| Formula | Symmetry | Case | Method | Remark | Result | experimental value |
|---|---|---|---|---|---|---|
| Cu2Mn3Na2O10 | C2/m | - | hybrid DFT (HSE06) | - | bandgap calculated with the HSE06 hybrid functional 2.56 eV | - |
| spinel MnFe2O4 | Fd-3m | transition: Curie | r2SCAN+U fit to orders | - | mean-field Curie temperature from energy mapping 716 K; Curie-Weiss temperature from energy mapping -814 K; magnon bandwidth from energy mapping 100 meV; spin-wave stiffness D from energy mapping 370 meV Å² | Curie-Weiss temperature 580 K (spinel, polycrystal, magnetic susceptibility) |
| Cu2Gd2Mg | P4/mbm | - | DFT (PBE) | - | incompressibility 58 GPa | - |
| OsCl5 | C2/m | - | r2SCAN+rVV10 | - | cell volume per atom 24.3 Å^3/atom | - |
| defect chalcopyrite zinc gallium selenide | - | - | HSEsol | - | calculated bandgap energy 2.50 eV | band gap 2.2 eV (defect chalcopyrite, 298 K, approximate) |
| H2O2SZr | P4mm | - | hybrid DFT (HSE06) | - | calculated minimum direct energy gap 3.67 eV | - |
| Fe2Nd5O12 | C2 | - | r2SCAN+U | 4f moments left out; the magnetic order is undecided | net spin moment 0.37 μB per atom | - |
| BiCs3F6 | P21/c | - | DFT (r2SCAN) | - | cell volume per atom 24.8 Å^3/atom | - |